Simulation summary

| formula | space group | system | theory | remark | result |
|---|---|---|---|---|---|
| tetragonal Be2ZnHgS4 | P-42m | -0.5% (001) biaxial strain | PBEsol | - | elastic strain energy 0.288 meV/atom; ⟨σ∥⟩ (tension positive) -0.521 GPa |
| tetragonal GaAl4N2P3 | I-4m2 | +1.6% (001) biaxial strain | SG4 | - | elastic strain energy 3.376 meV/atom; ⟨σ∥⟩ (tension positive) 2.212 GPa |
| tetragonal MgZr3 | I4/mmm | +1.5% (001) biaxial strain | EAM (force field) | - | elastic strain energy 2.289 meV/atom; ⟨σ∥⟩ (tension positive) 0.889 GPa |
| rhombohedral Zn2SSe | R3m | +1% (0001) biaxial strain | r²SCAN | - | elastic strain energy 1.761 meV/atom; ⟨σ∥⟩ (tension positive) 1.447 GPa |
| monoclinic SnPb4SeTe4 | C2/m | +2% [001] uniaxial strain, lateral dimensions fixed | PBEsol | - | elastic strain energy 2.622 meV/atom; longitudinal stress in uniaxial tension (+) or compression (−) 1.304 GPa |
| D019 Mn3Ge | - | +2.4% (0001) biaxial strain | PET-OMat-S (machine-learned potential) | - | elastic strain energy 4.932 meV/atom; ⟨σ∥⟩ (tension positive) 2.548 GPa |
| orthorhombic MgCd2Se3 | Cmc2_1 | +1% (001) biaxial strain | r²SCAN | - | elastic strain energy 1.435 meV/atom; ⟨σ∥⟩ (tension positive) 0.813 GPa |
| trigonal InGa3Te3Se | P3m1 | +1.5% (0001) biaxial strain | PET-OMat-S+D3(BJ) (machine-learned potential) | - | elastic strain energy 3.405 meV/atom; ⟨σ∥⟩ (tension positive) 1.193 GPa |
| FeSi-type PtAl | - | strained +2.25% in shear between [110] and [001] | SevenNet-0 (machine-learned potential) | - | elastic strain energy 0.798 meV/atom; shearing stress (τ) 0.768 GPa |
| orthorhombic Ga3Al2AsSb4 | Imm2 | uniaxial strain ∥ [010]: -0.75% | r²SCAN | - | elastic strain energy 0.452 meV/atom; longitudinal stress in uniaxial tension (+) or compression (−) -0.700 GPa |
| chalcopyrite CdSnAs2 | I-42d | -1.5% biaxial strain parallel to (100), zero out-of-plane strain | r2SCAN+rVV10 | - | elastic strain energy 5.071 meV/atom; ⟨σ∥⟩ (tension positive) -2.006 GPa |
| hexagonal Al2InP3 | P6_322 | -3.6% biaxial strain parallel to (10-10), zero out-of-plane strain | GFN1-xTB (tight binding) | - | elastic strain energy 31.46 meV/atom; ⟨σ∥⟩ (tension positive) -8.445 GPa |
| monoclinic BeCu2BrCl3 | Cm | -0.8% (010) biaxial strain | PET-OMat-S (machine-learned potential) | - | elastic strain energy 0.470 meV/atom; ⟨σ∥⟩ (tension positive) -0.412 GPa |
| MoPt2-type WPt2 | - | uniaxial strain ∥ [100]: -2.25% | PBEsol | doubtful | elastic strain energy 10.73 meV/atom |
| orthorhombic CsMgAgS2 | Cmme | -3% (010) biaxial strain | PBEsol | - | elastic strain energy 7.853 meV/atom; ⟨σ∥⟩ (tension positive) -1.661 GPa |
| monoclinic HgMoO4 | C2/c | +2.4% [100] uniaxial strain, lateral dimensions fixed | r²SCAN | - | elastic strain energy 5.931 meV/atom; longitudinal stress in uniaxial tension (+) or compression (−) 5.639 GPa |
| cubic MgZn3S4 | P-43m | -3% (001) biaxial strain | PET-MAD-S 1.6 (machine-learned potential) | - | elastic strain energy 9.259 meV/atom; ⟨σ∥⟩ (tension positive) -2.565 GPa |
| GeS2 | P3121 | +1.5% biaxial strain in the (0001) plane, other dimensions held | PBEsol | - | elastic strain energy 1.879 meV/atom; ⟨σ∥⟩ (tension positive) 0.861 GPa |
| monoclinic LaAuS2 | P2_1/m | uniaxial strain ∥ [100]: +2.4% | PBEsol | - | elastic strain energy 2.214 meV/atom; longitudinal stress in uniaxial tension (+) or compression (−) 0.972 GPa |
| CsKH2S2 | Pm | +2% biaxial strain in the (100) plane, other dimensions held | optB88-vdW | - | elastic strain energy 2.610 meV/atom; ⟨σ∥⟩ (tension positive) 0.737 GPa |
| monoclinic Ag2In2Se3S | Pm | uniaxial strain ∥ [010]: +1% | HSE06 | - | elastic strain energy 0.346 meV/atom; longitudinal stress in uniaxial tension (+) or compression (−) 0.416 GPa |
| rhombohedral HgCd4SeTe4 | R3m | +1.5% (0001) biaxial strain | Stillinger-Weber (force field) | - | elastic strain energy 3.793 meV/atom; ⟨σ∥⟩ (tension positive) 1.218 GPa |
| rhombohedral ScGaN2 | R-3m | uniaxial strain ∥ [0001]: +2% | TM | - | elastic strain energy 4.895 meV/atom; longitudinal stress in uniaxial tension (+) or compression (−) 7.710 GPa |
| cubic RbRaF6 | Pm-3 | uniaxial strain ∥ [001]: -2% | PET-MAD-S 1.6 (machine-learned potential) | - | elastic strain energy -0.669 meV/atom; longitudinal stress in uniaxial tension (+) or compression (−) 0.344 GPa |
| chalcopyrite AgGaS2 | I-42d | +1.5% [001] uniaxial strain, lateral dimensions fixed | N12 | - | elastic strain energy 0.788 meV/atom; longitudinal stress in uniaxial tension (+) or compression (−) 1.215 GPa |
| Ti6O | P-31m | -2% biaxial strain in the (11-20) plane | GFN1-xTB (tight binding) | - | elastic strain energy 8.070 meV/atom; ⟨σ∥⟩ (tension positive) -5.085 GPa |
| Ca3Cd2Cu2As4 | P-3m1 | -2.25% biaxial strain in the (11-20) plane | r²SCAN | - | elastic strain energy 9.088 meV/atom; ⟨σ∥⟩ (tension positive) -3.088 GPa |
| 10H-ZnS | P63mc | -1.6% biaxial strain in the (0001) plane | r²SCAN | - | elastic strain energy 5.187 meV/atom; ⟨σ∥⟩ (tension positive) -2.706 GPa |
| ZnGeO3 ilmenite | - | -1.2% (0001) biaxial strain | PBEsol | - | elastic strain energy 4.003 meV/atom; ⟨σ∥⟩ (tension positive) -5.456 GPa |
| tetragonal LaAuGa6 | P4/mmm | +1% (100) biaxial strain | PET-OMat-S (machine-learned potential) | - | elastic strain energy 0.962 meV/atom; ⟨σ∥⟩ (tension positive) 0.745 GPa |
| orthorhombic ZnSiN2 | Pna21 | +1.8% shear strain between [001] and [100] | MS1 | doubtful: the cell may not be fully relaxed | elastic strain energy 0.962 meV/atom |
| cubic C | Fd-3m | +2.4% [111] uniaxial strain, lateral dimensions fixed | r2SCAN+D4 | - | elastic strain energy 11.91 meV/atom; longitudinal stress in uniaxial tension (+) or compression (−) 27.54 GPa |